According to LAK + Landauer transport, tungsten impurity at the Σ5 (310)[001] symmetric tilt boundary in fcc copper (sitting substitutionally on Cu positions, solute excess counted as 1.24 solute atoms per nm²) (remark: the same calculation in r2SCAN missed its lab check on pure metals' clean boundaries; may not be converged) has an excess specific resistance relative to the clean boundary of 0.252 fΩ m², an ASR (area-specific resistance) of 0.409 fΩ m², a ⟨R⟩, average electron reflection probability of 31.8 % and a Landauer G/A of 0.7770 ×10¹⁵ S/m².
At the binary-encounter-Bethe (BEB) theory on Hartree-Fock orbitals with an ωB97M-V threshold level, gaseous SiMe3Et (name: ethyltrimethylsilane) (remark: not checked against measurements) shows a total ionization cross section at an incident electron energy of 10 eV of 0.0100 Å², a total ionization cross section at an incident electron energy of 12 eV of 0.390 Å², a total ionization cross section at an incident electron energy of 15 eV of 1.73 Å², a total ionization cross section at an incident electron energy of 20 eV of 5.90 Å², a total ionization cross section at an incident electron energy of 30 eV of 11.8 Å² and a total ionization cross section at an incident electron energy of 50 eV of 16.7 Å².
At the rev-vdW-DF2 level, the reaction SiCH3* + H* → CH4* + Si* on Si-terminated tetragonal WSi2(112) shows a carbon-silicon distance in the activated complex (bond being broken) of 2.33 Å, a C-H bond length in the transition state (forming bond) of 1.42 Å, a ν‡ (magnitude of the imaginary frequency, fixed slab) of 1387 cm^-1, a Bader charge on the adsorbate in the transition state (net) of -0.07 e and a zero-point vibrational energy correction to the forward reaction barrier of -0.10 eV.
According to HSE06-D3(BJ)//r²SCAN+rVV10, the reaction [C2H3O2]* + Hf(OiPr)4 → OiPr* + [C2H3O2]Hf(OiPr)3 (Hf(OiPr)4 = tetraisopropoxohafnium) at a full inhibitor layer of acetic acid (bound by AcOH + OH* → C2H3O2* + H2O; 3.4 per nm²), less one molecule per cell, on amorphous SiO<sub>2</sub> with 4.1 OH/nm² (simulation cell cross-section 1.45 nm²) (remark: not checked against measurements; an unconfirmed saddle; one patch of a glass that a learned potential made; the slab has a lower form) has a transition-state energy relative to the separated reactants of -0.80 eV and an activation barrier from the adsorbed state of 0.78 eV.
At the DFT-PBEsol level, perovskite SrTiO3 with 1 Ga for Ti and 1 F for O in 4 formula units (lowest arrangement found, stress-free, space group Pm) (remark: not checked against measurements) shows a calculated band gap of 2.0 eV.
At the rev-vdW-DF2 level, CH<sub>3</sub>CCHCCH* on Mo(321) shows a nearest surface Mo distance from adsorbate C of 2.11 Å and a max. C-C bond length (adsorbate) of 1.51 Å.
According to HSE06 (relaxed in HSE06), two H trapped at one O vacancy in amorphous Ga–Zn–O with an Ga:Zn cation ratio of 1:2 (mean across sites) (remark: a learned potential made the glass; not checked against measurements; the RPA puts such levels lower in energy) has a (2+/0) thermodynamic transition level below the conduction band edge of 0.06 eV and an E<sub>CBM</sub> − ε(+2/0), with any energy-lowering hop made in each charge state of 0.11 eV.
According to optB88-vdW//rev-vdW-DF2, the elementary step N<sub>2</sub>H<sub>4</sub>* + F* → NH<sub>2</sub>NH* + HF* on Ru(0001) (remark: not checked against measurements) has a reaction energy E<sub>rxn</sub>, non-interacting separate adsorbates of 0.10 eV.
According to rev-vdW-DF2, CHC adsorbed on Al-terminated Al3Ti(110) has a nearest surface Al distance from adsorbate C of 2.00 Å, a nearest surface Ti distance from adsorbate C of 2.08 Å, an intramolecular C–C bond length of the adsorbed species of 1.46 Å and a carbon–hydrogen bond length in the adsorbate of 1.10 Å.
At the CCSD(T)//ωB97X-D3(BJ) level, the gas-phase ion-pair formation e⁻ + SnMe(NH2)2 → Sn(NH2)2⁺ + CH3⁻ + e⁻ (remark: not checked against measurements) shows a thermochemical threshold at 0 K of 9.30 eV.
According to DFT-HSE06, bismuth substituting for hafnium in monoclinic hafnium dioxide in No. 14 (M<sub>tot</sub> = 1 μ_B at q = 0, M<sub>tot</sub> = 0 μ_B at q = -1) (remark: one charge is never the lowest (negative U); such values missed their lab check) has a free-to-bound emission linewidth at 0 K (electron capture in charge state 0) of 0.59 eV.
According to r²SCAN+rVV10, Hf<sub>0.5</sub>Zr<sub>0.5</sub>O<sub>2</sub>:Zn (Pca2₁, 3.12% cation-site substitution, 1.56% of O sites vacant for charge balance) ((001) layer biaxially strained by 0%, one Zr<sub>16</sub>Hf<sub>15</sub>ZnO<sub>63</sub> quasirandom cell, no configurational averaging) (remark: not checked against measurements) has a one third of the trace of the static dielectric tensor at fixed strain of 23.0, a κ along the surface normal of the film (static, fixed strain) of 24.8, an average ion-clamped dielectric constant ε<sub>∞</sub> of 4.86, a static dielectric tensor component ε<sub>11</sub> at fixed strain, with 1 along the long axis a of 19.9, a low-frequency dielectric constant along [010], clamped cell of 24.4 and a low-frequency dielectric constant along [001], the polar axis, at constant strain of 24.8.